Calculated properties

Crystal & Case & Theory & Remark & ¹⁷O QCC (C_Q) [MHz] & Quadrupolar asymmetry parameter ηQ \\
\hline
amorphous InGaZnO4 of low density (5.24 g/cm³) & O atom (neighbours Zn at 1.98 Å (which has 4 O), Zn at 2.04 Å (4 O), In at 2.16 Å (4 O), In at 2.17 Å (5 O); 3.47 Å from the defect) at an O vacancy holding one H (charge -1; as H on metal; the missing O was bonded to 1 In, 1 Ga and 1 Zn; nearest metals Ga at 1.7 Å, Zn at 1.9 Å, Zn at 2.9 Å, In at 3.2 Å and In at 3.6 Å) & r2SCAN meta-GGA & such values missed their lab check; a learned potential made the glass; it may ionize in a larger cell; metals trap two of the electrons, and in HSE06 such forms are almost never as stable as charge +1 & 2.65 & 0.68 \\